| crystal | case | method | remark | reaction energy for chemisorption from the gas, with reaction at the surface (negative = exothermic) [eV] |
|---|---|---|---|---|
| ClF3/Ti(0001), clean surface | coverage 0.84 per nm², reacted: split into Cl (on Ti) and 3 × F (on Ti), 3 Cl-F bonds opened | vdW-DF2 | the same calculation in r2SCAN+rVV10 missed its lab check | -18.27 |
| acetylacetone (enol) adsorbed on hydroxylated monoclinic ZrO2(001), with 7.5 bridging OH per nm² | coverage 0.93 per nm², reacted: split into C5H7O2 (on Zr) and H (on O), 1 O-H bond opened | rev-vdW-DF2//r2SCAN+rVV10 | not checked against measurements; other products may be lower | -1.06 |
| CoCp2 adsorbed on hydroxylated wurtzite ZnO(0001), with 5.6 bridging OH per nm² | coverage 0.92 per nm², reacted: split into CoC5H5 (on O) and C5H5 (on Zn), 5 Co-C bonds opened | RPBE-D3//r2SCAN+rVV10 | not checked against measurements; the slab has an unscreened polarization field; other products may be lower | -1.81 |
| SiH2(NEt2)2 adsorbed on bare rutile SnO2(110) | coverage 0.58 per nm², reacted: its Si on 1 O, rearranged, and in the adsorbate 1 Si-H bond opened and 1 N-H bond formed | r2SCAN+rVV10 | not checked against measurements; electrons probably enter the slab's conduction band, so it's sensitive to the cell and method; depends on the slab's thickness; other products may be lower | -4.42 |
| acetic acid adsorbed on bare β-Si3N4(10-10) | coverage 0.76 per nm², reacted: split into C2H3O2 (on Si) and H (on N), 1 O-H bond opened | HSE06-D3//r2SCAN+rVV10 | not checked against measurements; other products may be lower | -5.65 |
| Hf(NMe2)4 adsorbed on fluorinated anatase TiO2(001), with 4.7 terminal F per nm² | coverage 0.78 per nm², reacted: split into HfC6H18N3 (on F, O and Ti) and C2H6N (on Ti), 1 Hf-N bond opened | HSE06-D3//r2SCAN+rVV10 | not checked against measurements; the real surface's reconstruction is left out; other products may be lower | -3.28 |
| Cl2 adsorbed on bare bixbyite Y2O3(111) | coverage 0.52 per nm², reacted: split into Cl (on O) and Cl (on Y), 1 Cl-Cl bond opened | HSE06-D3//r2SCAN+rVV10 | not checked against measurements; other products may be lower | -2.90 |
| EtSH adsorbed on GaAs(110), with one OH on each top Ga and one H on each top As | coverage 0.74 per nm², reacted: split into C2H5S (on Ga) and H (on O), 1 S-H bond opened | RPBE-D3//r2SCAN+rVV10 | not checked against measurements; the surface is metastable, as it has a lower form; other products may be lower | -0.66 |
| HBr adsorbate on a bare α-Al2O3(1-102) slab | coverage 0.82 per nm², reacted: split into Br (on Al) and H (on O), 1 Br-H bond opened | RPBE-D3//r2SCAN+rVV10 | not checked against measurements; other products may be lower | -1.92 |
| Si2H6 adsorbed on bare monoclinic HfO2(001) | coverage 0.95 per nm², reacted: split into Si2H5 (on Hf and O) and H (on Hf), 1 Si-H bond opened | rev-vdW-DF2//r2SCAN+rVV10 | not checked against measurements; the surface is metastable, as it has a lower form; other products may be lower | -1.76 |
| SiH2Cl2 on the P-dimer-terminated InP(100)-(2×2) surface with one H on each dimer | coverage 0.72 per nm², reacted: split into SiH2Cl (on P) and Cl (on In), 1 Si-Cl bond opened | HSE06-D3//r2SCAN+rVV10 | not checked against measurements; other products may be lower | -0.84 |
| GaMe3 adsorbed on GaN(0001), with three F for every four top Ga atoms | coverage 0.95 per nm², reacted: split into GaC2H6 (on F and Ga) and CH3 (on Ga), 1 Ga-C bond opened | ωB97M-V//r2SCAN+rVV10 | not checked against measurements; the slab has an unscreened polarization field; other products may be lower | -3.26 |
| CF2 adsorbed on hydroxylated MgO(111), with 13.1 bridging OH per nm² | coverage 1.09 per nm², reacted: split into CHOF (with OH from the surface, unbound) and F (on Mg), 1 C-F bond opened | r2SCAN+rVV10 | not checked against measurements; other products may be lower | -2.44 |
| RuO4 on Si(100)-(2×1) with each dimer atom capped by a single F | coverage 0.85 per nm², reacted: split into RuO2 (on Si) and 2 × O (on Si), 2 Ru-O bonds opened | HSE06-D3//r2SCAN+rVV10 | not checked against measurements; other products may be lower | -8.28 |
| SiH3NMe2 on the bare TiC(100) surface | coverage 0.82 per nm², reacted: split into SiC2H8N (on C and Ti) and H (on C), 1 Si-H bond opened | rev-vdW-DF2 | the same calculation in r2SCAN+rVV10 missed its lab check; other products may be lower | -2.43 |
| HBr adsorbed on bare TaC(100) | coverage 0.78 per nm², reacted: split into Br (on Ta) and H (on Ta), 1 Br-H bond opened | r2SCAN+rVV10 | this method missed its lab check | -1.95 |
| SiHCl3 at the clean hexagonal La2O3(0001) surface | coverage 0.83 per nm², reacted: split into SiHCl2 (on La and O) and Cl (on La), 1 Si-Cl bond opened | ωB97M-V//r2SCAN+rVV10 | not checked against measurements; other products may be lower | -2.66 |
| hexafluorobutadiene adsorbed on Si0.5Ge0.5(100), with OH on each dimer's Si and H on its Ge, on alternate sides of the row | coverage 0.82 per nm², reacted: 1 of its C on 1 Ge, 1 of its C on 1 Si, inserted into a surface bond, and in the surface 1 Ge-Si bond opened | rev-vdW-DF2//r2SCAN+rVV10 | not checked against measurements; one random arrangement of the alloy; other products may be lower | -1.13 |
| AlEt3 adsorbed on fluorinated β-Ga2O3(010), with 2.9 terminal F and 8.7 bridging F per nm² | coverage 0.73 per nm², reacted: split into AlC2H5 (on F) and 2 × C2H5 (on Ga), 2 Al-C bonds opened | r2SCAN+rVV10 | not checked against measurements; counts from the monomer, though the vapour can be largely dimers; the surface is metastable, as it has a lower form; other products may be lower | -4.28 |
| O3 on unpassivated GaP(110) | coverage 0.80 per nm², reacted: split into O (on Ga and P), PO (with P from the surface, on Ga) and O (on Ga), 2 O-O bonds opened | RPBE-D3//r2SCAN+rVV10 | the same calculation in r2SCAN+rVV10 missed its lab check | -9.64 |
| HBr/Re(0001), clean surface | coverage 0.95 per nm², reacted: split into Br (on Re) and H (on Re), 1 Br-H bond opened | r2SCAN+rVV10 | this method missed its lab check; other products may be lower | -2.99 |
| B2H6 on unpassivated Cu2O(111) | coverage 0.81 per nm², reacted: 1 of its B on 1 Cu, 1 of its B on 1 O, 2 of its H on 1 Cu, rearranged, and in the adsorbate 1 B-H bond opened | HSE06-D3//r2SCAN+rVV10 | not checked against measurements; other products may be lower | -1.72 |
| α-cristobalite SiO2(101) with 4.9 Si-CH3 per nm² and adsorbed MoCl5 | coverage 0.61 per nm², reacted: split into MoCH3Cl4 (with CH3 from the surface, unbound) and Cl (on Si), 1 Mo-Cl bond opened | ωB97M-V//r2SCAN+rVV10 | not checked against measurements; other products may be lower | -0.68 |
| CF2 on the clean TiO2-terminated tetragonal SrTiO3(001) surface | coverage 0.83 per nm², reacted: split into CF (on O and Ti) and F (on Sr and Ti), 1 C-F bond opened | HSE06-D3//r2SCAN+rVV10 | not checked against measurements; the real surface's reconstruction is left out; other products may be lower | -3.50 |